{"formula": "bare Ru(0001) surface", "case": "reaction SiMe2(nBu)(NMe2) → C8H20NSi* + H* (by C-H scission; SiMe2(nBu)(NMe2) = butyl(dimethylamino)dimethylsilane), 1.01 nm² supercell", "xc": "r²SCAN+rVV10", "remark": "crowded by its periodic images", "Bader charge on the reacting Ru atom in the transition state [e]": 0.06, "Bader charge on the reacting C atom in the transition state [e]": -0.96, "Bader charge on the reacting H atom in the transition state [e]": -0.03}